the Rh5Cu(100) surface (C2/m) (thickness t = 11.9 Å) was studied in DFT-PBEsol, where its density of states within about 0.2 eV of the Fermi level equals 1.724 states/eV per atom. the CaIr2SiGe(100) surface (P4/nmm) (thickness t = 8.3 Å) was studied in r2SCAN+D3(BJ)-ATM, where its density of states within about 0.2 eV of the Fermi level equals 0.375 states/eV per atom.